First-principles data

[r2SCAN meta-GGA] rhombohedral BaTiO3 [R3m], Sb on Ba's site: QTAIM charge of the Sb atom with the defect in the +3 charge state = 2.76 e, QTAIM charge of the Sb atom with the defect in the +1 charge state = 1.96 e